r2SCAN+rVV10 predicts that SnGeF4 (space group C2221) has a volume of 16.4 Å³/atom.

PBE predicts that Ti₂LiSi₂ (space group Immm, #71) has a density of 3.57 g/cm³, an energy above competing phases of 106 meV/atom, a cohesive energy of 4.80 eV/atom and a states at Fermi level of 0.54 per eV per atom.

r2SCAN+rVV10 predicts that K2SiH2F4 (space group Imm2) has a volume of 13.6 Å³/atom.

r2SCAN+D4 predicts that AgSc(CO3)2 (space group R-3) has a formation energy of -1.93 eV/atom.

r²SCAN predicts that NaAlTeO₃F₂ (space group P2₁/c, #14) has a volume of 14.0 Å³/atom.

r²SCAN predicts that Pt₂BaRa₃ (space group P4̄m2, #115) has a volume of 40.3 Å³/atom.

r2SCAN+rVV10 gives RaPoO₃ (space group I4/mcm, #140) a formation energy of -1.99 eV/atom.

PBEsol gives Ir₅Mg₂SiB₂ (space group P4/mbm, #127) a mean linear thermal expansion at 300 K in the full quasi-harmonic approximation by PBEsol of 8.0 10⁻⁶/K and a share of the other modes' expansion at 300 K that stiffening modes cancel, by PBEsol of 0.0 %.

r2SCAN with independent particles and r2SCAN's gap, at long wavelengths gives Ca5Ti2As6 (space group Pbam) (gap: own, wavelength: 589, thickness: 500) a long-wave refractive index by independent particles of 3.26 and a long-wave birefringence by independent particles of 0.229.

r2SCAN+rVV10 gives AlCdF₅ (space group Immm, #71) a volume of 12.9 Å³/atom.

r²SCAN gives BeZrSi (space group I4₁md, #109) a formation energy of -0.78 eV/atom.

r²SCAN predicts that ThB₁₂ (space group Fm3̄m, #225) has a net magnetic moment of 0.00 μB/atom.

HSE06 gives La₂PbS₄ (space group I4̄2d, #122) a calculated band gap of 2.79 eV.

r²SCAN gives CaTlF₃ (space group Pnma, #62) an electronic permittivity by r2SCAN of 2.81.

r²SCAN predicts that ZrLuGe (space group P4/nmm, #129) has a density of 8.47 g/cm³, an energy above competing phases of 20 meV/atom, a cohesive energy of 5.40 eV/atom and a states at Fermi level of 0.51 per eV per atom.

r²SCAN predicts that FeWP (space group Pnma, #62) has a root-mean-square Fermi velocity of 1.66 10⁵ m/s.

r²SCAN gives NbTc2Ge (space group P63/mmc) a formation energy of -0.06 eV/atom.

r2SCAN, averaged at 300 K predicts that FeCaLiAs₂ (space group P2/m, #10) has a mean hole mass of 0.63 mₑ.

r2SCAN+rVV10 predicts that BiPtSr (space group Pnma, #62) has a width of the hyperbolic range of photon energy of 0.00 eV, a chroma C* of 2, a lightness L* of 71, a redness a* of 1, a yellowness b* of -1 and a least plasma energy over polarisations of 2.51 eV.

r²SCAN gives SnCaO₃ (space group Pnma, #62) an electronic permittivity by r2SCAN of 3.94.

r²SCAN gives RuY₂H₆ (space group Fm3̄m, #225) a logarithmic mean energy of the phonons that couple in r2SCAN of 18.1 meV, a London penetration depth without defects in r2SCAN of 62 nm, a coherence length without defects in r2SCAN of 232 nm, a spread of the superconducting gap over the Fermi surface in r2SCAN of 52 % and a product of λ and the phonons' mean square energy in r2SCAN of 1058 meV².

r²SCAN gives BeTiSi (space group P4/nmm, #129) a lowest plasma frequency of any direction of 3.19 eV, a highest plasma frequency of any direction of 3.39 eV, a root-mean-square Fermi velocity of 4.37 10⁵ m/s, a resistivity times mean free path of 21.1 10⁻¹⁶ Ω m², a resistivity times mean free path, along the best axis of 20.7 10⁻¹⁶ Ω m² and a resistivity times mean free path, along the worst axis of 21.3 10⁻¹⁶ Ω m².

r²SCAN gives Th₂PbON (space group I4̄m2, #119) a calculated band gap of 0.00 eV.

r2SCAN+rVV10 gives CdYCsTe₃ (space group Cmcm, #63) a change of the mean refractive index with pressure of 54.25 10⁻³ per GPa, a largest stress-optic coefficient of 23.93 per TPa, a largest acousto-optic figure of merit for longitudinal sound of 171 10⁻¹⁵ s³/kg and a largest Brillouin figure n⁷p²/ρv of 1222.1 10⁻⁹ m² s/kg.